DFT results

1. TlNbWO6 in Ima2, gap: HSE06, wavelength: 589, thickness: 500: an independent-particle absorption spectrum (r2SCAN, shifted to HSE06's gap) theoretical absorption onset offset E_onset − Eg 0.08 eV, difference in optical absorption threshold between polarizations 0.12 eV, absorption coefficient at 589 nm 0.00 per μm, maximum theoretical power conversion efficiency (PCE) of a solar absorber layer 500 nm thick 0.0 %, RI at 589 nm 2.28, optical anisotropy Δn (589 nm) 0.147
2. AcBN2 in Cmc2_1: r2SCAN formation enthalpy -1.45 eV per atom
3. gamma-GeSi2N4: r2SCAN atomic volume 8.8 Å^3/atom
4. TlAgSb2Te4 in C2/m: r2SCAN net spin moment 0.00 μB/atom
5. lead orthovanadate in C2/c: r2SCAN formation enthalpy -2.07 eV per atom [experimental value: Pb3V2O8 (P21/c): formation enthalpy = -2374 kJ/mol, or -1.893 eV/atom (298 K)]
6. alpha-germanium monosulfide in Pnma: PBEsol net spin moment 0.00 μB/atom
7. α-bismuth oxide in P2_1/c: r2SCAN static k value 31.9 [experimental value: static permittivity = 18.2 (298 K, at 2 MHz)]
8. Bi2BrF5 in Pm: HSE06 theoretical VBM–CBM gap 4.87 eV
9. ScRu2Si2 in I4/mmm: PBEsol average linear CTE at room temperature from full quasi-harmonic PBEsol calculations 7.2 ppm/K, fraction of the positive thermal expansion canceled by negative-Grüneisen modes at room temperature (PBEsol) 2 %, absolute value of the average CLTE at room temperature, calculated with PBEsol 6.9 ppm/K
10. Co8S9Cl60 in P3: r2SCAN formation enthalpy -0.50 eV per atom
11. silver bismuth sulfide in R-3m: r2SCAN density 7.11 g/cm3, atomization energy per atom 3.08 eV per atom [experimental value: AgBiS2 (matildite, P-3m1): density = 6.9 g/cm³ (measured density)]
12. AuAsSe in Pca2_1: HSE06 theoretical VBM–CBM gap 0.82 eV
13. CdZr(BO3)2 in R-3: r2SCAN+rVV10 theoretical VBM–CBM gap 4.69 eV
14. P2S in Cmcm: HSE06+D3 theoretical direct band gap 1.01 eV, density 2.53 g/cm3
15. GeSi4C5 in I-4: r2SCAN theoretical VBM–CBM gap 1.81 eV
16. B2 CaCd: PBE formation enthalpy -0.36 eV per atom
17. potassium tetraperoxoniobate in I-42m: r2SCAN ε∞ (r2SCAN) 2.66
18. RbPtSi in P4/nmm: vdW-DF3-opt2 formation enthalpy -0.40 eV per atom
19. TlTiOF3 in Pmm2: r2SCAN density 5.67 g/cm3, atomization energy per atom 5.06 eV per atom
20. Li2IBr in P4/nmm: r2SCAN+D4 (remark: without LO-TO splitting) ω_max(Γ) 297 1/cm
21. MgHfBi in P4/nmm: isotropic Eliashberg theory in PBEsol Tc (isotropic Migdal–Eliashberg) 0.0 K
22. TlPb2Ta3O10 in P4/mmm: DD-r2SCANH with spin-orbit coupling theoretical VBM–CBM gap 3.67 eV
23. sodium peroxide in Cmce: r2SCAN+rVV10 net spin moment 0.00 μB/atom
24. Li4MoPdSi2 in R3m: r2SCAN formation enthalpy -0.32 eV per atom
25. Li3CaMg2Ge3 in P-4m2: r2SCAN atomic volume 18.9 Å^3/atom
26. KI3Cl2 in P2/c: r2SCAN, of the electrons alone, at long wavelengths birefringence δ 1.191, RI 2.269
27. MgBeSi in P4/nmm: PBEsol ρel-ph (T = 300 K, lowest-resistivity direction) 29.22 μΩ-cm, ratio of the resistivity along the least conductive direction to that along the most conductive 1.80, phonon contribution to the electrical resistivity at 77 K (Ziman formula) 4.25 μΩ-cm, temperature coefficient of the phonon-limited resistivity at room temperature 0.39 % per K, electron mean free time in the Drude model at room temperature 8.0 fs, Drude plasma frequency ωp from PBEsol 4.24 eV
28. Li5MgAlSi in R3m: r2SCAN density 1.44 g/cm3, atomization energy per atom 2.40 eV per atom, density of states at the Fermi energy 0.272 per eV per atom
29. TlNbCl6 in R-3, temperature: 300, bands: hse06, carriers: holes, doping: 19: AMSET (r2SCAN's bands fitted to HSE06's, with spin-orbit coupling) polar optical phonon (POP) fraction of intrinsic hole scattering at room temperature 98 %, inverse hole lifetime due to polar phonons in the impurity-free crystal at room temperature 857.4 per ps, S (AMSET, p = 10¹⁹ cm⁻³, T = 300 K) 482 μV/K
30. Y2SiO4Se in Pbcm: HSE06, of the electrons alone, at long wavelengths birefringence δ 0.022, RI 2.139
31. cubic double perovskite barium zinc tungstate: r2SCAN electron band mass 1.58 m_e
32. CuNbO3 in R3c: r2SCAN electron band mass 0.96 m_e